DFT-r2SCAN predicts that Be16BC7 (P4/mmm, tetragonal) has a phonon-limited resistivity at 300 K along the most conductive direction (r2SCAN, with any spin-orbit correction) of 32.37 uOhm cm.
DFT-r2SCAN gives K3Tc4O12 (P4/mmm, tetragonal) (spin-orbit: if heavy) a phonon-limited resistivity at 300 K along the most conductive direction (r2SCAN, with any spin-orbit correction) of 7.05 uOhm cm, a resistivity along the most resistive direction divided by that along the least resistive (r²SCAN, any spin-orbit correction included) of 1.43, a Ziman resistivity ρe-ph at T = 77 K (r²SCAN plus SOC correction, if any) of 0.37 uOhm cm, a temperature coefficient of the phonon-limited resistivity at 300 K (r2SCAN, with any spin-orbit correction) of 0.533 % per K, a r2SCAN Drude scattering time τ of electrons at 300 K, including any SOC correction of 22.8 fs and a Drude plasma energy at the r2SCAN level, with any correction for the spin-orbit interaction of 4.94 eV.
DFT-r2SCAN predicts that Sc7B10S2 (P-6m2) has a phonon-limited resistivity at 300 K along the most conductive direction (r2SCAN, with any spin-orbit correction) of 12.90 uOhm cm.
DFT-r2SCAN predicts that LiAg3 (P63/mmc, hexagonal) (spin-orbit: if heavy) has a phonon-limited resistivity at 300 K along the most conductive direction (r2SCAN, with any spin-orbit correction) of 4.05 uOhm cm, a resistivity along the most resistive direction divided by that along the least resistive (r²SCAN, any spin-orbit correction included) of 1.10, a Ziman resistivity ρe-ph at T = 77 K (r²SCAN plus SOC correction, if any) of 0.76 uOhm cm, a temperature coefficient of the phonon-limited resistivity at 300 K (r2SCAN, with any spin-orbit correction) of 0.361 % per K, a Drude scattering time τ at 300 K of 19.5 fs and a plasma energy ħω_p (r2SCAN) of 7.63 eV.
DFT-r2SCAN predicts that YNbB4 (P6/mmm, hexagonal) (spin-orbit: if heavy) has a phonon-limited resistivity at 300 K along the most conductive direction (r2SCAN, with any spin-orbit correction) of 7.12 uOhm cm, a resistivity along the most resistive direction divided by that along the least resistive (r²SCAN, any spin-orbit correction included) of 2.10, a Ziman resistivity ρe-ph at T = 77 K (r²SCAN plus SOC correction, if any) of 0.47 uOhm cm, a temperature coefficient of the phonon-limited resistivity at 300 K (r2SCAN, with any spin-orbit correction) of 0.515 % per K, a Drude scattering time τ at 300 K of 27.6 fs and a plasma energy ħω_p (r2SCAN) of 4.53 eV.
DFT-r2SCAN gives Cu6Zn2Al (Cmmm, orthorhombic) a phonon-limited resistivity at 300 K along the most conductive direction (r2SCAN, with any spin-orbit correction) of 4.08 uOhm cm.
DFT-r2SCAN predicts that La2YC2 (P-3m1, trigonal) (spin-orbit: if heavy) has a phonon-limited resistivity at 300 K along the most conductive direction (r2SCAN, with any spin-orbit correction) of 44.56 uOhm cm, a resistivity along the most resistive direction divided by that along the least resistive (r²SCAN, any spin-orbit correction included) of 2.30, a Ziman resistivity ρe-ph at T = 77 K (r²SCAN plus SOC correction, if any) of 6.05 uOhm cm, a temperature coefficient of the phonon-limited resistivity at 300 K (r2SCAN, with any spin-orbit correction) of 0.414 % per K, a r2SCAN Drude scattering time τ of electrons at 300 K, including any SOC correction of 16.4 fs and a Drude plasma energy at the r2SCAN level, with any correction for the spin-orbit interaction of 2.33 eV.
DFT-r2SCAN predicts that NbCuGaAl (Pmmm, orthorhombic) (spin-orbit: if heavy) has a phonon-limited resistivity at 300 K along the most conductive direction (r2SCAN, with any spin-orbit correction) of 7.61 uOhm cm, a resistivity along the most resistive direction divided by that along the least resistive (r²SCAN, any spin-orbit correction included) of 1.08, a Ziman resistivity ρe-ph at T = 77 K (r²SCAN plus SOC correction, if any) of 0.95 uOhm cm, a temperature coefficient of the phonon-limited resistivity at 300 K (r2SCAN, with any spin-orbit correction) of 0.381 % per K, a r2SCAN Drude scattering time τ of electrons at 300 K, including any SOC correction of 26.3 fs and a Drude plasma energy at the r2SCAN level, with any correction for the spin-orbit interaction of 4.84 eV.
DFT-r2SCAN predicts that YB2C2 (P4/mbm, tetragonal) (spin-orbit: if heavy) has a phonon-limited resistivity at 300 K along the most conductive direction (r2SCAN, with any spin-orbit correction) of 16.71 uOhm cm, a resistivity along the most resistive direction divided by that along the least resistive (r²SCAN, any spin-orbit correction included) of 1.03, a Ziman resistivity ρe-ph at T = 77 K (r²SCAN plus SOC correction, if any) of 1.11 uOhm cm, a temperature coefficient of the phonon-limited resistivity at 300 K (r2SCAN, with any spin-orbit correction) of 0.481 % per K, a r2SCAN Drude scattering time τ of electrons at 300 K, including any SOC correction of 10.6 fs and a Drude plasma energy at the r2SCAN level, with any correction for the spin-orbit interaction of 5.22 eV.
DFT-r2SCAN gives Zr3BSe2 (P63/mmc) (spin-orbit: if heavy) a phonon-limited resistivity at 300 K along the most conductive direction (r2SCAN, with any spin-orbit correction) of 18.36 uOhm cm, a resistivity along the most resistive direction divided by that along the least resistive (r²SCAN, any spin-orbit correction included) of 5.48, a Ziman resistivity ρe-ph at T = 77 K (r²SCAN plus SOC correction, if any) of 2.75 uOhm cm, a temperature coefficient of the phonon-limited resistivity at 300 K (r2SCAN, with any spin-orbit correction) of 0.413 % per K, a r2SCAN Drude scattering time τ of electrons at 300 K, including any SOC correction of 16.7 fs and a Drude plasma energy at the r2SCAN level, with any correction for the spin-orbit interaction of 3.40 eV.
DFT-r2SCAN gives NaCaB4C4 (I422, tetragonal) (spin-orbit: if heavy) a phonon-limited resistivity at 300 K along the most conductive direction (r2SCAN, with any spin-orbit correction) of 18.49 uOhm cm, a resistivity along the most resistive direction divided by that along the least resistive (r²SCAN, any spin-orbit correction included) of 2.45, a Ziman resistivity ρe-ph at T = 77 K (r²SCAN plus SOC correction, if any) of 1.83 uOhm cm, a phonon-limited temperature coefficient of resistivity α (300 K) of 0.513 % per K, a r2SCAN Drude scattering time τ of electrons at 300 K, including any SOC correction of 17.2 fs and a Drude plasma energy at the r2SCAN level, with any correction for the spin-orbit interaction of 3.52 eV.
DFT-r2SCAN gives CoNiP4 (P21212, orthorhombic) (spin-orbit: if heavy) a phonon-limited resistivity at 300 K along the most conductive direction (r2SCAN, with any spin-orbit correction) of 48.67 uOhm cm, a resistivity along the most resistive direction divided by that along the least resistive (r²SCAN, any spin-orbit correction included) of 1.37, a Ziman resistivity ρe-ph at T = 77 K (r²SCAN plus SOC correction, if any) of 8.18 uOhm cm, a temperature coefficient of the phonon-limited resistivity at 300 K (r2SCAN, with any spin-orbit correction) of 0.380 % per K, a r2SCAN Drude scattering time τ of electrons at 300 K, including any SOC correction of 7.8 fs and a Drude plasma energy at the r2SCAN level, with any correction for the spin-orbit interaction of 3.32 eV.